bare GaN(10$\bar{1}$0) surface, neutral O atom on N's site, lateral cell area of 1.32 nm² | HSE06-D3(BJ)//r²SCAN+rVV10 (remark: r2SCAN+rVV10 missed its lab check; the dopant has lost some of that site's bonds; the reference has a trapped carrier, so it depends on that one's depth) | E(layer 3) − E(layer 6) -0.71 eV